Calculated properties

We ran DD-RSH-CAM on Zr3S2Se4 (space group R3) (+2% uniaxial strain along [0001], other dimensions held) and found that its calculated E_gap is 1.35 eV.

When orthorhombic HgO2Zn (space group C222) is calculated with HSE06, the calculated E_gap is 0.29 eV.